## bare Mo(110) versus amorphous HfO2 with 6.7 F per nm², initial uptake of MoF6 with no inhibitor, precursor partial pressure 10 Pa
transition-state theory on rev-vdW-DF2//r²SCAN+rVV10 (no better than guessing on published processes) results
remark: this method missed its lab check on sticking probabilities; first steps on ideal surfaces, not a film's selectivity; one patch of a glass that a learned potential made; the slab has a lower form; this approach missed its lab check on selectivity; uptake on Mo(110) may be too high
log10 of the uptake rate on Mo(110) over that on fluorinated HfO2 (250 °C): 0.2